Calculated properties

unsupported 6-cation-layer slab model of the rutile (P42/mnm) TiO$_2$ (100) surface, 2×2 supercell, 3 H$_2$O adsorbed on each surface per 54 Å² cell | r²SCAN+rVV10 (remark: not checked against measurements) | surface stress along the cell's 5.90 Å edge (positive if tensile) 1.34 N/m | surface stress perpendicular to the cell's 5.90 Å edge (positive if tensile) -0.70 N/m | magnitude of the shear surface stress along the cell's 5.90 Å edge 0.01 N/m
MgO (Fm-3m), vacancy of O, in its lowest form at each charge | DD-r²SCAN (remark: not checked against measurements) | relaxation volume (charge 0) 2.1 Å³ | slope of the formation energy with tensile biaxial strain in the (001) plane (charge 0) -33 meV/% | slope of the formation energy with tensile strain under uniaxial stress along [110] (charge 0) -15 meV/%
amorphous InGaZnO4 (cooled at 270 K/ps), O atom (bonded to 1 In and 2 Ga at 1.84 to 2.12 Å), defect-free, quenched sample 4 | r2SCAN (remark: such values missed their lab check; a learned potential made the glass) | quadrupole coupling C_Q of ¹⁷O 5.08 MHz | field-gradient asymmetry η 0.47
adsorbed CH$_3$CNCH$_3$ on Sc–Si-terminated ScSi(010) (lattice constants ordered c < a < b) | rev-vdW-DF2 (remark: the program warned about an electronic state) | shortest bond from adsorbate C to surface Sc 2.35 Å | shortest bond from adsorbate N to surface Sc 2.14 Å | C-C bond length within the adsorbate 1.51 Å | longest C-N bond length within the adsorbate 1.45 Å
step Nb(CH$_3$)$_3$Cl$_2$* + H* → Nb(CH$_3$)$_3$Cl* + HCl* on NbSi$_2$(10$\bar{1}$2) with Si termination | harmonic transition-state theory on r²SCAN+rVV10//rev-vdW-DF2 (remark: the same calculation in rev-vdW-DF2 missed its lab check on barriers; a lower path, on which other bonds change too, may exist) | log10 of the forward rate constant in s⁻¹ (200 °C, per site at unit coverages) -5.8 | log10 of the forward rate constant in s⁻¹ (300 °C, per site at unit coverages) -2.3 | log10 of the forward rate constant in s⁻¹ (400 °C, per site at unit coverages) 0.1 | log10 of the backward rate constant in s⁻¹ (300 °C, per site at unit coverages) 3.7
zinc-blende AlP (F-43m), Si on Al's site, charge +1, no free-carrier scattering, 1e20 defects/cm³ | PBEsol (partly with r²SCAN force constants) + T-matrix and Boltzmann transport (remark: the same calculation in r2SCAN missed its lab check on dopants that give free carriers; the defect's scattering is probably a little low) | lattice thermal conductivity at 300 K (free paths limited by boundaries to 20 nm) 11.0 W/(m K) | lattice thermal conductivity at 300 K (free paths limited by boundaries to 100 nm) 24.8 W/(m K) | lattice thermal conductivity at 300 K (free paths limited by boundaries to 1000 nm) 49.0 W/(m K)
thermal ALD of ruthenium on Ru(0001) with Ru(CH$_2$CHCHCH$_2$)(CO)$_3$ as the precursor, followed by HI and then H$_2$, doses: 10 Pa for 2 s then 100 Pa for 10 s then 100 Pa for 10 s, with 5 s purges | a mean-field microkinetic model on r²SCAN+rVV10//rev-vdW-DF2 (worse than guessing on published processes) (remark: this model missed its lab check; the precursor already loosens a ligand as it lands; the model has no sink for the precursor's carbon, so any that stays limits growth; self-limited growth) | net Ru growth per cycle (400 °C) 3.4 atoms/nm²
β-Si$_3$N$_4$ (0001) facet functionalized with NH$_2$ at 6.0/nm² and NH at 6.0/nm², surface N atom (bonded to 2 H and Si, and to Ti of the adsorbate; donating an H bond to N; 0.1 Å above the adsorbate-free surface's top heavy atom) beside intact adsorbed Ti(OiPr)4, areal coverage of 0.67 per square nanometer | PBEsol ΔSCF on r²SCAN+rVV10 geometries (remark: its lab check passed, but had no case like this) | core-level N 1s binding energy (from the vacuum level of the adsorbate-free surface, calibrated to one measured line) 402.22 eV | core-level N 1s binding-energy shift (relative to the substrate's own line) 1.67 eV
bare Si(100) p(2×2) surface with tilted dimers, O atom (in OH; bonded to H, and to Si of the surface; one of 2 alike) of reacted H2O2 (split into 2 × OH (on Si)), areal coverage of 0.85 per square nanometer | PBEsol ΔSCF on r²SCAN+rVV10 geometries (remark: not checked against measurements; other products may be lower) | core-level O 1s binding-energy shift (relative to O bonded to H and O in gaseous H2O2) -3.96 eV
ruthenium monoaluminide (RuAl) (Pm$\bar{3}$m, no. 221), lithium on the ruthenium site | r2SCAN | Bader charge of Li 0.83 e | magnetic moment of Li 0.0 μB | relaxation volume 1.5 Å³ | shortest Li-Al distance 2.66 Å | shortest Li-Ru distance 2.94 Å
α-cristobalite SiO2(101) with 4.9 single silanols per nm², Si atom (in C4H12NOSi; bonded to O, N and C, and to O of the surface) of the adsorbed product of the step O-SiMe2(NMe2)* + N2O → O-SiMe(NMe2)(OMe)* + N2 (earlier: SiMe2(NMe2)2 binds at O-H and loses NMe2 as HNMe2), coverage 0.61 per nm² | PBEsol ΔSCF on r²SCAN+rVV10 geometries (remark: not checked against measurements; the product may have lower forms) | core-level Si 2p3/2 binding-energy shift (relative to Si bonded to 2 N and 2 C in gaseous SiMe2(NMe2)2) 1.68 eV
Mg_Si in CoSi$_2$(111) (Si termination, depth 1.5 Å) | RPBE on rescaled rev-vdW-DF2 geometries (remark: the same calculation in rev-vdW-DF2 missed its lab check on pure metals; the thin clean slab is slightly more stable with its upper planes slid; metastable, as the impurity lies lower away from the site) | substitution energy (Mg taken from solid Mg, Si returned to solid Si) 1.41 eV | segregation energy (from the like site 6.1 Å deep, negative if this site is favored) 0.18 eV
gaseous GaMeI2, name: diiodo(methyl)gallium | CCSD(T)//ωB97X-D3(BJ) | vertical ionization energy 9.33 eV
Gd,F-codoped polar orthorhombic ZrO$_2$ (Pca2₁) with Gd on 6.25% of cation sites and F on 3.12% of anion sites, unstressed, one Zr$_{30}$Gd$_2$O$_{62}$F$_2$ SQS, uniform polarization inversion, SA-type oxygen displacement across the cation planes, Pbcm structure on the path | r2SCAN (remark: the same calculation in r2SCAN+rVV10 missed its lab check; real films switch at far lower fields) | intrinsic coercive field from the path's steepest slope (forward) 15.0 MV/cm | intrinsic coercive field from the path's steepest slope (backward) 14.5 MV/cm
polar orthorhombic Hf$_{0.5}$Zr$_{0.5}$O$_2$ (space group Pca2₁), (011) thin film under +2% epitaxial strain, equal biaxial, one Hf$_{16}$Zr$_{16}$O$_{64}$ SQS supercell, single-domain, Cartesian 1 along the longest lattice vector of the polar cell, 3 along +P with fluorite as the zero of polarization | r2SCAN (remark: not checked against measurements) | piezoelectric constant e33 -1.77 C/m² | piezoelectric constant e31 -3.46 C/m² | piezoelectric constant e32 -2.15 C/m² | piezoelectric constant e15 -0.64 C/m² | piezoelectric constant e24 0.57 C/m²
MoO(OH)I$_2$* dissociation to MoO$_2$I$_2$* + H* at the (111) surface of molybdenum | RPBE//rev-vdW-DF2 (remark: this method puts whole depositions too far uphill; a bond is so stretched that an adsorbate may be little more than its pieces) | reaction energy (each species adsorbed separately) -0.67 eV